DFT (LDA) predicts that a Zn_Pd center (next to 2 Au and 10 Pd) in Pd₇Au (#225) (1 in 28) (remark: doubtful: it includes the strain energy of another functional's geometry) has a substitutional energy of -1.4 eV.